Computed values

Task: estimate the PBEsol ΔSCF on HSE06 geometries result for an O atom (bonded to 1 H at 0.97 Å, 1 Si at 1.67 Å and 1 Zn at 2.05 Å; bonded to the added H; at the interface) at interstitial H (charge +1; 0.6 Å into the amorphous SiO2 from the interface) in a stack of amorphous SiO2 on an amorphous InGaZnO4 substrate (remark: atoms' shifts narrowly missed their lab check; one small model of the interface).
Answer: O 1s chemical shift from the average binding energy in the bulk-like region of the amorphous InGaZnO4 in the absence of the defect 3.36 eV, initial-state part of ΔE_B(O 1s) w.r.t. the mean E_B of interior sites in amorphous InGaZnO4 with the defect absent 1.65 eV and O 1s binding energy shift arising from final-state effects, relative to the average line inside the amorphous InGaZnO4 in the absence of the defect 1.71 eV

Q: What does r2SCAN give for vacancy-assisted gold migration in Ru2Al3 (I4/mmm) (begun from Au on an Al site and an Al vacancy, lowest pair configuration with Au relocated to an Ru site)?
A: The Bader charge on Au at the saddle point is -1.72 e, the transition-state gold magnetic moment is 0 μB, the relaxation volume at the saddle point is -1.7 Å3, the d_min(Au-Al) at the TS is 2.48 angstrom and the d_min(Au-Ru) at the TS is 2.69 angstrom.

Q: What does r2SCAN give for an O atom (bonded to 2 Ga and 1 Zn; 3.49 Å from the defect) at an O vacancy (charge 0; the missing O was bonded to 2 Ga and 1 Zn; nearest metals Ga at 1.2 Å, Ga at 1.6 Å, Zn at 2.5 Å, Ga at 3.1 Å and Ga at 3.3 Å) in non-crystalline Ga-Zn oxide of metal composition Ga:Zn = 5:1 (remark: such values missed their lab check; a learned potential made the glass)?
A: The nuclear quadrupole coupling constant C_Q of ¹⁷O is 5.59 MHz and the quadrupolar asymmetry parameter η_Q is 0.31.

Q: What does HSE06 on r2SCAN geometries give for a Ga atom (bonded to 5 O; 2.57 Å from the defect) at interstitial H (charge -1; as a hydroxyl; nearest metals Ga at 2.6 Å, Ga at 2.6 Å, Ga at 2.8 Å, Ga at 2.8 Å and In at 3.0 Å) in amorphous In-Ga oxide (In:Ga = 1:5) (remark: such values missed their lab check; a learned potential made the glass; the structure isn't a minimum in HSE06; metals trap two of the electrons, and in HSE06 such forms are almost never as stable as charge +1; includes a lasting rearrangement of the glass)?
A: The nuclear quadrupole coupling constant C_Q of ⁷¹Ga is 16.3 MHz.

Task: estimate the r2SCAN+rVV10 result for the band of the bend of OH bonded to Ga (one mode per cell) at the reacting site before the step O-SnMe3* + H2O → O-SnMe2(OH)* + CH4 (earlier: SnMe4 binds at O-H and loses Me as CH4) on amorphous InGaZnO4 with 6.9 OH/nm² (computational cell 1.2 nm² in area) (remark: not checked against measurements; one small patch, and a learned potential made the glass).
Answer: IR band intensity per simulation cell (electric field along the surface normal) 18 km/mol

Task: estimate the transition-state theory on r2SCAN+rVV10 result for one NH3 molecule in non-crystalline SiO2 with 1 mol of OH per 6 mol of Si (simulation cell Si36O75H6) (at the bottleneck of one simulation cell, centered 2.04 Å from the nearest atom of the unperturbed glass, shortest guest–host contact H···O 2.18 Å) (remark: not checked against measurements; the glass is a bond-switching model; may hold only below about 10^-1 Pa; one of the path's saddles is unconfirmed, so the barrier may be too low; a lower path may be missing; uncertain by an order of magnitude or more; a real film may be far more permeable).
Answer: common logarithm of that cell's permeation coefficient in mol/(m s Pa) for a dilute gas at 25 °C -13.8

Q: What does HSE06 on r2SCAN geometries give for an O atom (bonded to 4 Zn; 2.83 Å from the defect) at interstitial H (charge -1; as a hydroxyl; nearest metals Zn at 2.3 Å, Zn at 2.4 Å, Zn at 2.5 Å, In at 2.5 Å and Zn at 2.8 Å) in a-In–Ga–Zn–O with cation ratio In:Ga:Zn = 5:1:6 (remark: such values missed their lab check; a learned potential made the glass; it may ionize in a larger cell; metals trap two of the electrons, and in HSE06 such forms are almost never as stable as charge +1; the sign means little, as η is near 1)?
A: The nuclear quadrupole coupling constant C_Q of ¹⁷O is -2.00 MHz.

Q: What does r2SCAN give for a defect pair of a substitutional aluminum impurity at the gallium site and a gallium-site vacancy (Al_Ga–V_Ga) in wurtzite gallium nitride (charge -3, C1 symmetry, local vibrational mode: the 5th highest of 5 found about its light atoms, in a phonon gap) (remark: its lab check passed, but had no case like this)?
A: The harm. freq. is 389 1/cm.

Q: What does r2SCAN give for an O atom (bonded to 4 Zn; 2.98 Å from the defect) at an O vacancy with one H 4.4 Å away (charge -1; as H on metal; the missing O was bonded to 2 In and 2 Zn; the metals nearest to the vacant site are In at 1.8 Å, In at 2.0 Å, Zn at 2.2 Å, Zn at 3.2 Å and In at 3.5 Å) in amorphous In-Zn oxide (In:Zn = 2:1) (remark: not checked against measurements; a learned potential made the glass; the structure isn't a minimum in HSE06; it may ionize in a larger cell; metals trap two of the electrons, and in HSE06 such forms are almost never as stable as charge +1; without the cell's charged background, about 0.2 eV higher per unit of positive charge; with the core hole its sign may differ)?
A: The O 1s binding energy shift in the initial-state approximation, relative to the O mean in the pristine film is 0.33 eV and the defect-induced initial-state shift in the O 1s binding energy of the same atom is 0.38 eV.

Task: estimate the binary-encounter-Bethe (BEB) theory on G0W0 levels//ωB97X-D3(BJ) result for gaseous BH(OMe)2 (name: dimethoxyborane) (remark: not checked against measurements).
Answer: total ionisation cross section σ_ion for 100 eV electrons 11.2 Å², total ionisation cross section σ_ion for 200 eV electrons 9.23 Å², total ionisation cross section σ_ion for 500 eV electrons 5.57 Å² and total ionisation cross section σ_ion for 1000 eV electrons 3.42 Å²

Task: estimate the HSE06 result for a substitutional chromium impurity at the gallium site (Cr_Ga) in zincblende gallium phosphide (charge 0, spin 3/2, about C3v symmetry, nucleus: Cr with 4 P at 2.36 to 2.38 Å, part of the defect and with the most spin).
Answer: Voronoi atomic spin population ρ 3.310 electrons, s-orbital spin population in the atom's PAW sphere 0.040 electrons, l = 1 component of the spin population in the atom's PAW sphere 0.025 electrons and d-projected spin magnetization within the atom's PAW sphere 3.070 electrons

Task: estimate the LAK on r2SCAN geometries result for an O atom (bonded to 4 In; 2.95 Å from the defect) at an O vacancy holding two H (charge +2; as one H on metal and a hydroxyl; the missing O was bonded to 1 In and 2 Ga; nearest metals Ga at 1.9 Å, In at 1.9 Å, Ga at 3.1 Å, Ga at 3.2 Å and Ga at 3.6 Å) in amorphous In-Ga-Zn oxide (In:Ga:Zn = 2:3:1) (remark: such values missed their lab check; a learned potential made the glass; includes a lasting rearrangement of the glass).
Answer: nuclear quadrupole coupling constant C_Q of ¹⁷O 1.75 MHz

Q: What does r2SCAN+rVV10 give for the reaction P-O + CH3OH → P-OCH3 + H-O of one molecule with one P-O bond in Si32P4O74 supercell representing PSG with Si/P = 8 (one scissile bond (1.58 Å, chosen for a low TS), attacked P center bound to 4 O, leaving-group O to 1 P and 1 Si at 137° to the scissile bond) (remark: not checked against measurements; the glass is a bond-switching model)?
A: The pre-reaction complex (PRC) formation energy from the free gas molecule and the empty glass host is -0.61 eV.

Task: estimate the r2SCAN+rVV10 result for an isolated slab with 6 metal-atom layers built from bulk P21/c HfO2 in the (-111) orientation (with 2 H2O taken up on each face, doped with 1 Al for Hf and 1 interstitial H per 44 Å² cell, dopants in the middle layers) (remark: not checked against measurements).
Answer: mean Δ bond vector, doped vs undoped, cation layer 1 from the surface, symmetrized over both faces 0.01 angstrom, mean Δ bond vector, doped vs undoped, cation layer 2 from the surface, symmetrized over both faces 0.04 angstrom and mean Δ bond vector, doped vs undoped, cation layer 3 from the surface, symmetrized over both faces 0.15 angstrom

Task: estimate the RPBE//r2SCAN+rVV10 result for the reaction Sc(Me2amd)3* + 3 H* (on O) → Sc vacancy holding 3 H + Sc(Me2amd)3(g) (Me2amd = N,N'-dimethylacetamidinate) at a top Sc atom (originally bonded to 5 O) on bare bixbyite Sc2O3(111) (1.67 nm² cell) (remark: not checked against measurements; a state may be metastable).
Answer: ΔE_des of the etch product -0.77 eV

Q: What does a mean-field microkinetic model on r2SCAN+rVV10//rev-vdW-DF2 (worse than guessing on published processes) give for thermal ALD of copper on Cu(111) with [CuCl]3 as the precursor and Zn(C2H5)2 as the co-reactant (doses: 10 Pa for 2 s then 100 Pa for 10 s, with 5 s purges) (remark: this model missed its lab check; growth may be false or begin too cold, as the functionals may put it too far downhill; the cycles deposit an excess of the co-reactant's metal, off the film's composition, with solid Cu5Zn8 favoured; the co-reactant alone keeps depositing its own metal)?
A: The net growth per cycle of copper at a deposition temperature of 100 °C is 13 atoms/nm².